Si, interstitial F (F$_{i}$) diffusion, diamond-cubic, -1 charge state; RPA+ on r2SCAN's orbitals (remark: not checked against measurements); migration barrier (in all three dimensions): 0.64 eV